Computed values

harmonic transition-state theory on rev-vdW-DF2 run on reaction Al(C2H5)(Cp)* → Al(C2H5)* + (Cp)* on Al/Ni-terminated NiAl(110) (remark: this method missed its lab check on barriers; no saddle was found on the path) finished: log10 of the rate constant of the forward reaction in s⁻¹ at 200 °C = 10.1, log10 of the rate constant of the forward reaction in s⁻¹ at 300 °C = 10.6, log10 of the rate constant of the forward reaction in s⁻¹ at 400 °C = 11.0, common logarithm of the rate constant of the back reaction in s⁻¹ per site, at 300 °C and unit coverages = 10.4